Calculated properties

compound & space group & case & method & calculated smallest direct gap [eV] \\
\hline
ordered Ba₀.₅Ca₀.₅FBr & P4mm & - & DD-r²SCANH & 7.147 \\
LaNaOSe & P4/nmm & using the LaAgOSe cell parameters & DFT (PBEsol) & 2.844 \\